Computed values

## monoclinic HfO2 (P21/c), N on O's site next to N on O's site, on the O site with 4 Hf neighbours at a mean 2.20 Å and the O site with 4 Hf neighbours at a mean 2.20 Å, net spin 1 μB at charge -1 and 0 μB at charge -2, in a metastable form at charge -2
hybrid DFT (HSE06) results
remark: one charge is never the lowest (negative U); the pair isn't bound at some charges; such values missed their lab check
photoluminescence linewidth at 0 K for recombination of a conduction-band electron with the defect in charge state -1: 0.53 eV

## CoO (100) surface, no adsorbates, reaction Co(CH3COO)2* + 2 H* (on O) → Co vacancy holding 2 H + Co(CH3COO)2(g) at a top Co atom (originally bonded to 5 O), periodic surface cell, 1.42 nm² in area
RPBE//r2SCAN+rVV10 results
remark: not checked against measurements; a structure isn't fully relaxed; another spin state is close in energy
desorption energy (E_des) of the etch product: 1.04 eV

## elementary step CH3CH2I* → CH2CH2I* + H* on CH2CHCHCH2-covered Mo(110) with 1.8 preadsorbed CH2CHCHCH2 per nm², slab area 1.12 × 10⁻¹⁴ cm² per cell
harmonic transition-state theory on r2SCAN+rVV10//rev-vdW-DF2 results
remark: the same calculation in rev-vdW-DF2 missed its lab check on clean surfaces' barriers; the layer has a lower arrangement that the search missed; any barrier to entering the layer is left out; the saddle is mainly another motion than the bond's breaking; further bonds break past the saddle
decadic logarithm of the reactive sticking coefficient at 300 °C in the absence of blocking by the layer: 0.0

## monoclinic ZrO2 (P21/c), Sc on Zr's site next to Sc on Zr's site, charge 0, atom: Sc with 7 O at 2.08 to 2.31 Å, part of the defect
HSE06 ΔSCF on r2SCAN geometries results
remark: such values missed their lab check, which had only other elements
Sc 2p core-level binding energy shift relative to substitutional Sc on the Zr site in charge state -1: 0.33 eV

## Rh (Fm-3m), randomly placed Sn atoms on Rh sites, 2.9 per 100 lattice sites
DFT (PBEsol) results
root-mean-square displacement of atoms from their ideal lattice positions: 0.04 angstrom
maximum principal strain relative to the perfect crystal at equal volume, in any cell, ±2 percentage points: 0.2 %

## cubic BN (F-43m) with C at 6.25% of the B positions and a dopant density of 5.3 × 10²¹ /cm³, regular array of uncharged dopant atoms, r2SCAN-optimized cell of the undoped host, site point group 3m, spin-orbit effects omitted
DFT (r2SCAN) results
remark: not checked against measurements; the conduction band edge is ill-defined
ΔE on doping (lowest sublevel of the split CB edge, majority spin): -2.129 eV
spectral weight of the lowest-energy component of the split conduction band edge E_c for majority-spin electrons: 15 %
majority-spin energy shift due to doping of the second-lowest-lying level of the split conduction band bottom: 0.052 eV
spectral weight of the second-lowest CBM-derived level (majority spin): 66 %
shift on doping of the third-lowest level of the split conduction band edge (majority spin): 0.885 eV
spectral weight of the third-lowest level into which the conduction band edge splits, majority spin: 16 %

## BP (F-43m) with C on 3.12% of the B sites (1.3×10²¹ cm⁻³), periodic array of neutral dopants, at the undoped r2SCAN lattice, no spin-orbit coupling
TASK on r2SCAN geometries results
remark: not checked against measurements; the Fermi level is uncertain
E_F − E_C: 0.228 eV

## gaseous GeMe2I2, name: diiododimethylgermane
binary-encounter-Bethe (BEB) theory on G0W0 levels//ωB97X-D3(BJ) results
remark: not checked against measurements
electron ionization (EI) cross-section peak energy: 58 eV

## amorphous Ga-Zn oxide (Ga:Zn = 1:2), Ga atom (bonded to 4 O; 3.55 Å from the defect) at an O vacancy holding one H (charge -1; as H on metal; the missing O was bonded to 1 Ga and 3 Zn; nearest metals Ga at 1.7 Å, Zn at 1.9 Å, Zn at 2.1 Å, Zn at 2.3 Å and Ga at 3.5 Å)
DFT (r2SCAN) results
remark: not checked against measurements; a learned potential made the glass; metals trap two of the electrons, and in HSE06 such forms are almost never as stable as charge +1; without the cell's charged background, about 0.2 eV higher per unit of positive charge; with the core hole its sign may differ
Ga 1s binding energy shift without final-state effects, relative to the Ga average in the defect-free film: 0.23 eV
initial-state ΔBE(Ga 1s) vs. the same atom without the defect: -0.01 eV

## β-ZrF4(100) with one added ZrF4 unit, reaction Zr(HCOO)2* + 2 F* → ZrF2(HCOO)2(g) at the added Zr atom (originally bonded to 6 F), 1.54 nm² cell
rev-vdW-DF2//r2SCAN+rVV10 results
remark: not checked against measurements
desorption energy (E_des) of the etch product: 2.49 eV

## reaction Al(N(CH3)2)3* → Al(N(CH3)2)2* + N(CH3)2* on Al-terminated θ-CuAl2(001) precovered with 1.1 iPr-amd per nm², 1.83 nm² cell, iPr-amd: N,N'-diisopropylacetamidinate
rev-vdW-DF2 results
remark: this method missed its lab check on clean surfaces' barriers; the surface itself rearranges
intrinsic activation energy of the surface step, from the adsorbed reactant: 1.08 eV

## indium(III) phosphide (F-43m), ordered Cd-for-In substitution (1 per 8 In sites), electrically neutral F-43m cell of In7CdP8, shear loading along [11-2] on (111), fully relaxed apart from the imposed shear
DFT (r2SCAN) results
separation of the cadmium–phosphorus neighbours most extended by the load when sheared to 17.5% strain: 2.564 angstrom
separation of the cadmium–phosphorus neighbours most extended by the load when sheared to 21% strain: 2.574 angstrom
separation of the cadmium–phosphorus neighbours most extended by the load when sheared to 24.5% strain: 2.585 angstrom
separation of the cadmium–phosphorus neighbours most extended by the load when sheared to 28% strain: 2.597 angstrom
separation of the cadmium–phosphorus neighbours most extended by the load when sheared to 31.5% strain: 2.610 angstrom
separation of the cadmium–phosphorus neighbours most extended by the load when sheared to 35% strain: 2.625 angstrom

## substrate-free Hf0.5Zr0.5O2 film 6 cation layers thick, cut parallel to the (101) plane of the tetragonal P42/nmc crystal, indexed on a 3.6 × 3.6 × 5.2 Å cell, Hf and Zr in alternate planes, bare, doped with 1 Ta for Hf and 1 N for O per 45 Å² cell, dopants in the outermost cation layer
r2SCAN+rVV10 results
remark: not checked against measurements; the doped film is only metastable
ΔE_sol for host + monoclinic TaON → doped host + monoclinic HfO2: 0.233 eV per Ta
dopant-induced shift in the vacuum-level step ΔE_vac (dopant side minus far side): 0.26 eV

## the reaction Ru(Me-amd)2(CO)2* → Ru(Me-amd)2(CO)* + CO* on Ru(0001) precovered with 1.3 Me-amd per nm², 1.59 nm² cell, Me-amd: N,N'-dimethylacetamidinate
r2SCAN+rVV10//rev-vdW-DF2 results
remark: the same calculation in rev-vdW-DF2 missed its lab check on clean surfaces' barriers; the search may have missed a lower arrangement of the layer; the clean surface was searched harder than the layer
change in transition-state energy from the clean surface, with both energies relative to the gas: 0.47 eV

## β-Ga2O3 (C2/m), Au on Ga's site, on the Ga site with 6 O neighbours at a mean 2.00 Å, net spin 1 μB at charge -1 and 0 μB at charge -2
hybrid DFT (HSE06) results
remark: it has rearranged away from the named sites
trap level E_t − E_v (1-/2-): 3.61 eV
trap depth E_c − E_t (1-/2-): 0.60 eV

## fluorinated w-ZnO(10-10), 11.9 F nm⁻², surface O atom (bonded to 2 Zn, and to Ti of the adsorbate; 1.6 Å below the adsorbate-free surface's top heavy atom) beside reacted TiCl4 (split into Cl3Ti (on F, O and Zn) and Cl (on Zn)), adsorbate coverage of 0.75 per nm²
r2SCAN on r2SCAN+rVV10 geometries results
remark: the surface is metastable, as it has a lower form; other products may be lower
O Bader charge (ground state): -1.16 e
final-state partial charge on O from Bader analysis, including the charge of the core hole: -0.75 e